First-principles data

| Crystal | Symmetry | observed | Method | Remark | Result |
|---|---|---|---|---|---|
| Al$_{5}$Cr$_{3}$V | Imm2 | - | r2SCAN meta-GGA | doubtful | Hill-averaged Poisson ratio 0.197; polycrystalline longitudinal sound velocity 6.773 km s⁻¹; polycrystalline shear wave velocity 4.161 km s⁻¹; θ$_{D}$ from elastic constants 557.1 K |
| beta-cristobalite SiO$_{2}$ | I$\bar{4}$2d | SiO2 (amorphous): Poisson's ratio 0.17 | HSE06 hybrid DFT | doubtful: two programs disagree under PBEsol | Hill-averaged Poisson ratio 0.058 |
| GaYF$_{6}$ | Fm$\bar{3}$m | - | DFT (PBEsol) | - | Hill-averaged Poisson ratio 0.318; polycrystalline longitudinal sound velocity 6.576 km s⁻¹; polycrystalline shear wave velocity 3.399 km s⁻¹; θ$_{D}$ from elastic constants 443.7 K |
| TaBaO$_{3}$ | Pm$\bar{3}$m | - | HSE06 hybrid DFT | - | Hill-averaged Poisson ratio 0.287; polycrystalline longitudinal sound velocity 6.069 km s⁻¹; polycrystalline shear wave velocity 3.317 km s⁻¹; θ$_{D}$ from elastic constants 461.4 K |
| MgCd3Se4 | P-43m | - | r2SCAN meta-GGA | - | Hill-averaged Poisson ratio 0.361; polycrystalline longitudinal sound velocity 3.815 km s⁻¹; polycrystalline shear wave velocity 1.780 km s⁻¹; θ$_{D}$ from elastic constants 196.1 K |
| PbRhZrLi | F$\bar{4}$3m | - | DFT (PBEsol) | - | Hill-averaged Poisson ratio 0.299; polycrystalline longitudinal sound velocity 4.540 km s⁻¹; polycrystalline shear wave velocity 2.430 km s⁻¹; θ$_{D}$ from elastic constants 314.2 K |
| La2CoRh3Pt6 | C2/m | - | r2SCAN meta-GGA | not the ground state | Hill-averaged Poisson ratio 0.336; polycrystalline longitudinal sound velocity 4.338 km s⁻¹; polycrystalline shear wave velocity 2.156 km s⁻¹; θ$_{D}$ from elastic constants 275.1 K |
| CsBaIrH6 | F-43m | - | DFT (PBEsol) | - | Hill-averaged Poisson ratio 0.366; polycrystalline longitudinal sound velocity 2.790 km s⁻¹; polycrystalline shear wave velocity 1.284 km s⁻¹; θ$_{D}$ from elastic constants 172.0 K |
| Y$_{2}$BaO$_{4}$ | Fd$\bar{3}$m | - | r2SCAN meta-GGA | - | Hill-averaged Poisson ratio 0.363; polycrystalline longitudinal sound velocity 5.548 km s⁻¹; polycrystalline shear wave velocity 2.576 km s⁻¹; θ$_{D}$ from elastic constants 331.9 K |
| PdRuSb | F$\bar{4}$3m | - | r2SCAN meta-GGA | - | Hill-averaged Poisson ratio 0.361; polycrystalline longitudinal sound velocity 4.776 km s⁻¹; polycrystalline shear wave velocity 2.228 km s⁻¹; θ$_{D}$ from elastic constants 282.4 K |
| Fe$_{5}$Ni$_{3}$ | Cmmm | - | DFT (PBEsol) | - | Hill-averaged Poisson ratio 0.307; polycrystalline longitudinal sound velocity 5.560 km s⁻¹; polycrystalline shear wave velocity 2.932 km s⁻¹; θ$_{D}$ from elastic constants 440.8 K |
| MoFeCo3 | P1 | - | DFT (PBEsol) | doubtful: it relaxed to a cell whose proportions differ from the given one's by over 8% | Hill-averaged Poisson ratio 0.308; polycrystalline longitudinal sound velocity 6.182 km s⁻¹; polycrystalline shear wave velocity 3.255 km s⁻¹; θ$_{D}$ from elastic constants 482.3 K |
| IrCaP | P2$_{1}$3 | - | DFT (PBEsol) | - | Hill-averaged Poisson ratio 0.392; polycrystalline longitudinal sound velocity 4.407 km s⁻¹; polycrystalline shear wave velocity 1.858 km s⁻¹; θ$_{D}$ from elastic constants 232.9 K |
| ScWCr4 | F-43m | - | DFT (PBEsol) | - | Hill-averaged Poisson ratio 0.330 |
| Co$_{3}$InAu$_{2}$Ni$_{10}$ | Pmmm | - | DFT (PBEsol) | - | Hill-averaged Poisson ratio 0.321; polycrystalline longitudinal sound velocity 5.298 km s⁻¹; polycrystalline shear wave velocity 2.721 km s⁻¹; θ$_{D}$ from elastic constants 397.9 K |
| Rh$_{6}$Mg$_{2}$C | Fm$\bar{3}$m | - | DFT (PBEsol) | - | Hill-averaged Poisson ratio 0.298; polycrystalline longitudinal sound velocity 6.107 km s⁻¹; polycrystalline shear wave velocity 3.277 km s⁻¹; θ$_{D}$ from elastic constants 459.7 K |
| RhLiK$_{2}$H$_{6}$ | Fm$\bar{3}$m | - | DFT-LDA | - | Hill-averaged Poisson ratio 0.262; polycrystalline longitudinal sound velocity 4.758 km s⁻¹; polycrystalline shear wave velocity 2.703 km s⁻¹; θ$_{D}$ from elastic constants 400.1 K |
| MoNbTaZrS$_{8}$ | Pmm2 | - | rVV10 | - | Hill-averaged Poisson ratio 0.301 |
| Rh$_{6}$Sc$_{2}$B | Fm$\bar{3}$m | - | DFT (PBEsol) | - | Hill-averaged Poisson ratio 0.297; polycrystalline longitudinal sound velocity 6.110 km s⁻¹; polycrystalline shear wave velocity 3.282 km s⁻¹; θ$_{D}$ from elastic constants 455.0 K |
| Rh$_{3}$MgB | Pm$\bar{3}$m | - | DFT (PBEsol) | - | Hill-averaged Poisson ratio 0.269 |
| NiCo$_{2}$W$_{3}$Ti$_{6}$ | Cmmm | - | r2SCAN meta-GGA | - | Hill-averaged Poisson ratio 0.352; polycrystalline longitudinal sound velocity 5.312 km s⁻¹; polycrystalline shear wave velocity 2.541 km s⁻¹; θ$_{D}$ from elastic constants 348.8 K |
| ZnNiY$_{2}$ | Fm$\bar{3}$m | - | vdW-DF2 | - | Hill-averaged Poisson ratio 0.304 |
| A15 PtMo$_{3}$ | Pm$\bar{3}$n | - | AM05 | - | Hill-averaged Poisson ratio 0.352; polycrystalline longitudinal sound velocity 5.695 km s⁻¹; polycrystalline shear wave velocity 2.723 km s⁻¹; θ$_{D}$ from elastic constants 367.9 K |
| MgCo$_{2}$Si | Immm | - | HSE06 hybrid DFT | - | Hill-averaged Poisson ratio 0.218; polycrystalline longitudinal sound velocity 7.595 km s⁻¹; polycrystalline shear wave velocity 4.560 km s⁻¹; θ$_{D}$ from elastic constants 674.0 K |